Calculated properties

Q: What does r²SCAN give for the (120) face of orthorhombic NbFeSi2 (space group Pbam, orthorhombic)?
A: The surface energy is 2.16 J/m2.

Task: estimate the r²SCAN result for the (10-1) face of monoclinic ThFeGe2 (space group P21/m, monoclinic).
Answer: surface energy 1.16 J/m2

Task: estimate the r²SCAN result for the (10-10) surface of NaTaSe2 (space group P63/mmc).
Answer: surface energy 0.57 J/m2

Q: What does r²SCAN give for the (1-10) face of triclinic ZrTi2O6 (space group P1, triclinic)?
A: The surface energy is 1.26 J/m2.